Computed values

Task: estimate the GGA-PBEsol result for Pt₃PdGeSi₃ [Pm, no. 6] (-3.6% uniaxial strain along [010]).
Answer: first-shell Pt bond distance (max.) 3.014 angstrom and average lateral strain 1.368 %

Q: What does r²SCAN give for CaPtGa [Pnma] (+1% uniaxial strain along [100])?
A: The first-shell Pt bond distance (max.) is 2.646 angstrom and the average lateral strain is -0.306 %.

Task: estimate the LDA result for Pt₃PdSi₄ [Pm, no. 6] (+2.25% biaxial strain in the (010) plane).
Answer: first-shell Pt bond distance (max.) 2.931 angstrom and lattice strain Δd/d0 of the (010) planes -2.833 %

Task: estimate the LDA result for Mn₂PtNi [Pmmm, no. 47] (+1% biaxial strain in the (001) plane) (remark: doubtful).
Answer: first-shell Pt bond distance (max.) 2.651 angstrom and lattice strain Δd/d0 of the (001) planes -0.559 %

Q: What does GGA-PBE give for PtNiGe₂ [Pmc2₁, no. 26]?
A: The first-shell Pt bond distance (max.) is 2.938 angstrom.

Task: estimate the GGA-PBE result for Mn5Pt2Pd3 [P2/m] (+3.6% biaxial strain in the (010) plane).
Answer: first-shell Pt bond distance (max.) 3.105 angstrom and lattice strain Δd/d0 of the (010) planes -2.939 %

Task: estimate the GGA-PBEsol result for ordered PtGe₀.₅Si₀.₅ [Pmn2₁, no. 31] (-0.5% biaxial strain in the (010) plane).
Answer: first-shell Pt bond distance (max.) 3.083 angstrom and lattice strain Δd/d0 of the (010) planes 0.600 %

Task: estimate the rev-vdW-DF2 result for Sn₃PtSe₈ [C2/m, no. 12] (-0.5% biaxial strain in the (001) plane).
Answer: first-shell Pt bond distance (max.) 2.540 angstrom and lattice strain Δd/d0 of the (001) planes 0.247 %

Task: estimate the GGA-PBE result for Sr₂PtPd₃As₄ [Cm, no. 8] (-1.2% biaxial strain in the (001) plane).
Answer: first-shell Pt bond distance (max.) 2.684 angstrom and lattice strain Δd/d0 of the (001) planes 1.085 %

Q: What does PBE+D3(BJ) give for VPt₂Se₆ [C2/m, no. 12] (-1.5% biaxial strain in the (001) plane)?
A: The first-shell Pt bond distance (max.) is 2.544 angstrom and the lattice strain Δd/d0 of the (001) planes is 1.790 %.

Q: What does GGA-PBE give for PtNi₃Ti₂Si₂ [Pm, no. 6] (+1.2% uniaxial strain along [001])?
A: The first-shell Pt bond distance (max.) is 2.934 angstrom and the average lateral strain is -0.441 %.

Task: estimate the r2SCAN+D3(BJ) result for ordered PtSe₁.₇₅Te₀.₂₅ [Cm, no. 8] (-2.4% biaxial strain in the (001) plane).
Answer: first-shell Pt bond distance (max.) 2.647 angstrom and lattice strain Δd/d0 of the (001) planes 1.518 %